DFT results

HSE06 run on carbon (C) in Fd-3m, no. 227, complex of Si at a substitutional site and Be at a substitutional site (SiC–BeC), charge -1, spin 1/2, about C3v symmetry, nucleus: C with 4 C at 1.53 to 1.56 Å, 3.77 Å from the atom with the most spin, mean of 3 alike finished: A(¹³C) principal value (smallest in magnitude) = 17.1 MHz, A(¹³C) principal value (second largest in magnitude) = 17.3 MHz, ¹³C hyperfine tensor eigenvalue with the largest absolute value = 26.0 MHz, core spin-polarisation contribution to the ¹³C Fermi contact term = -1.84 MHz
HSE06 run on 4H-SiC in P63mc, Mg on Si's site next to P on C's site, 4H polytype, charge +2, spin 3/2, on the quasi-cubic site of C and the quasi-cubic site of Si, about C3v symmetry, nucleus: C with 3 Si at 1.85 to 1.89 Å and 1 Mg at 2.09 Å, with the most spin, mean of 3 alike finished: A(¹³C) principal value (smallest in magnitude) = -0.34 MHz, A(¹³C) principal value (second largest in magnitude) = -0.38 MHz, ¹³C hyperfine tensor eigenvalue with the largest absolute value = 51.4 MHz, core spin-polarisation contribution to the ¹³C Fermi contact term = -20.6 MHz